Computed values

* SrPd4As2 [Cmmm]: r²SCAN G 29 GPa, Young's modulus E 79 GPa
* wurtsalt ZnZrN2: Boltzmann equation in the hybrid HSE06 ratio of coherences' conductivity κ_C to total lattice thermal conductivity at room temperature (Boltzmann equation, HSE06) 2.48 %, ratio of largest to smallest principal lattice thermal conductivity at room temperature from the phonon Boltzmann equation at the HSE06 level 1.07, HSE06-BTE phonon thermal conductivity at room temperature, minimised over all directions 8.87 W/(m K), mean phonon Γ/ω (HSE06, 300 K) 3.0 %, HSE06-BTE ⟨κ_l⟩ at room temperature 9.27 W/(m K)